{"formula": "hydrogen-terminated silicon (110) surface with one H atom on each topmost Si", "case": "reaction Si-H* + SiH3Cl → Si-Cl* + SiH4, 1.25 nm² of surface per supercell", "xc": "r2SCAN+rVV10", "Si–Cl separation at the saddle point for the bond that forms [angstrom]": 2.52, "Si–H separation at the saddle point for the bond that forms [angstrom]": 1.63, "d_TS(Si–H) of the bond cleaved in the reaction [angstrom]": 1.73, "d_TS(Si–Cl) of the bond cleaved in the reaction [angstrom]": 2.52, "lower bound on the imaginary frequency of the transition state [cm-1]": 249, "ZPE contribution to the energy of the transition state measured from the separated reactants [eV]": -0.01}
{"formula": "bare Cu(111)", "case": "reaction SiH2Cl2 → SiH2Cl* + Cl* (dissociative adsorption), 0.88 nm² cell", "xc": "r2SCAN+rVV10", "TS bond length of the Si–Cl bond that is cleaved [angstrom]": 2.74, "lower bound on the imaginary frequency of the transition state [cm-1]": 211}
{"formula": "hydroxylated (101) face of α-cristobalite (SiO2) bearing 4.9 Q³ silanols per nm²", "case": "etch step (*O)3Si(CF3) + HCl(g) → (*O)2SiCl(CF3) + *OH (HCl breaking the Si-O back bond), simulation box with 1.63 nm² in-plane area", "xc": "r2SCAN+rVV10", "Si-Cl distance at the transition state (a bond that the reaction forms) [Å]": 2.86, "O-H distance at the transition state (a bond that the reaction forms) [Å]": 1.07, "scissile Cl–H bond length in the transition structure [angstrom]": 1.77, "scissile Si–O bond length in the transition structure [angstrom]": 1.77}
{"formula": "slab of Si0.5Ge0.5(100) with OH and H bonded to the Si and Ge atoms of each dimer, respectively, on alternating sides of the row", "case": "etch step (*Ge)(*GeH)(*Si)Si(OH) + HCl(g) → (*Ge)(*GeH)(*Si)SiCl + H2O(g) (HCl replacing OH), Si site, nearest neighbors before the step: O 1.66 Å, Si 2.36 Å, Ge 2.40 Å, Ge 2.47 Å, bond broken: 1.66 Å, cell area: 1.22 nm²", "xc": "r2SCAN+rVV10", "remark": "one random arrangement of the alloy", "Si-Cl distance at the transition state (a bond that the reaction forms) [Å]": 2.59, "O-H distance at the transition state (a bond that the reaction forms) [Å]": 1.00, "scissile Cl–H bond length in the transition structure [angstrom]": 2.03, "scissile Si–O bond length in the transition structure [angstrom]": 1.93}